When the (Al$_{\mathrm{Si}}$ + Cl$_{\mathrm{C}}$) complex in 4H-SiC [P6$_{3}$mc] (4H polytype, charge +1, spin 1/2, on the hexagonal site of C and the hexagonal site of Si, about Cs symmetry, nucleus: Cl with 3 Si at 2.24 to 2.48 Å and 1 Al at 2.30 Å, part of the defect, 2.48 Å from the atom with the most spin) is calculated with DD-PBE0 on HSE06 geometries, the quadrupole coupling eQVzz/h of ³⁵Cl is 12.2 MHz and the net spin on the atom (in its Voronoi cell) is 0.021 electrons.